DFT results

IrY3 (#63); r2SCAN meta-GGA; closest Y–Ir contact distance 2.83 Å
GaLa2Te (#123); r2SCAN+rVV10; closest La–Ga contact distance 3.18 Å; closest La–Te contact distance 3.18 Å